SrHgF5 (space group No. 15) by r2SCAN shifted to the HSE06 gap -> calculated E_onset − Eg 0.24 eV, direct optical absorption onset E_onset at 10 μm⁻¹ 1.59 eV, direct absorption coefficient at 589 nm 11 per μm, theoretical maximum power conversion efficiency of a 0.5 μm thick solar cell from direct absorption 23.6 %
K3TaTe2S2 (space group No. 42) by r2SCAN+rVV10 shifted to the HSE06 gap -> calculated E_onset − Eg 0.02 eV, direct optical absorption onset E_onset at 10 μm⁻¹ 2.98 eV, direct absorption coefficient at 589 nm 0.00 per μm, theoretical maximum power conversion efficiency of a 0.5 μm thick solar cell from direct absorption 14.4 %
BaCa3Ge2 (space group No. 26) by r2SCAN shifted to the HSE06 gap -> calculated E_onset − Eg 0.06 eV, direct optical absorption onset E_onset at 10 μm⁻¹ 1.60 eV, direct absorption coefficient at 589 nm 45 per μm, theoretical maximum power conversion efficiency of a 0.5 μm thick solar cell from direct absorption 22.1 %
SrFeTeO6 (space group No. 5) by r2SCAN+U shifted to the HSE06 gap -> calculated E_onset − Eg 0.10 eV, direct optical absorption onset E_onset at 10 μm⁻¹ 1.90 eV, theoretical maximum power conversion efficiency of a 0.5 μm thick solar cell from direct absorption 20.7 %